Calculated properties

1. NaBiSTe in R3m, no. 160: PET-OMAD-S (machine-learned potential) bulk elastic modulus 31 GPa
2. MgCeCo₂P₂ in P3̄m1, no. 164: GGA-PBEsol bulk elastic modulus 140 GPa
3. KRb₂Cu₃P₂ in R3̄m, no. 166: GGA-PBEsol bulk elastic modulus 27 GPa
4. ordered Ir₂PdIn₀.₅Ga₂.₅ in I4/mmm, no. 139: GGA-PBEsol bulk elastic modulus 201 GPa
5. MgIn₂GeN₄ in I4̄2m, no. 121: GGA-PBEsol bulk elastic modulus 143 GPa
6. K2CaMgAs2 in P-4m2: HSE bulk elastic modulus 27 GPa
7. ordered Ca₂Pd₂Zn₀.₅Cd₀.₅ in C2/m, no. 12: GGA-PBEsol bulk elastic modulus 69 GPa
8. ordered AlP₀.₈Sb₀.₂ in Imm2, no. 44: GFN1-xTB (tight binding) bulk elastic modulus 71 GPa
9. Cs4H4TeSSe2 in Cm: r²SCAN bulk elastic modulus 9 GPa
10. Ca₂ZnAuN in P4/mmm, no. 123: GGA-PBEsol bulk elastic modulus 72 GPa
11. ordered BaS₀.₂₅Se₀.₇₅ in P4/mmm, no. 123: HSE03 bulk elastic modulus 39 GPa
12. InAlBP₃ in Cm, no. 8: PET-MAD-S 1.6 (machine-learned potential) bulk elastic modulus 92 GPa
13. Ni₂PdInSn₂ in Imma, no. 74: GGA-PBEsol bulk elastic modulus 124 GPa
14. Cu₂AgZn in P4/mmm, no. 123: MACE-MPA-0 (machine-learned potential) bulk elastic modulus 104 GPa
15. CuInI₄ in I4̄, no. 82: PET-OMat-S+D3(BJ) (machine-learned potential) bulk elastic modulus 14 GPa
16. ScZrRuAu in P4mm, no. 99: MACE-MPA-0 (machine-learned potential) bulk elastic modulus 120 GPa
17. Ti₃MoC₂N₂ in P4mm, no. 99: GGA-PBEsol bulk elastic modulus 305 GPa
18. YPd₅Ge in P4/mmm, no. 123: GGA-PBEsol bulk elastic modulus 156 GPa
19. Al₂STe₂ in Imm2, no. 44: HSE bulk elastic modulus 23 GPa
20. ordered CdS₀.₂Te₀.₄Se₀.₄ in P1, no. 1: Stillinger-Weber (force field) bulk elastic modulus 50 GPa
21. ScKTe2 in R3m: SevenNet-0 (machine-learned potential) bulk elastic modulus 23 GPa
22. Sr₂PdGa₃ in Pmm2, no. 25: PET-OMAD-S (machine-learned potential) bulk elastic modulus 46 GPa
23. CoPt3Si8 in Pm-3m: HSE bulk elastic modulus 180 GPa
24. CuYGeS₄ in I4̄, no. 82: GGA-PBEsol bulk elastic modulus 37 GPa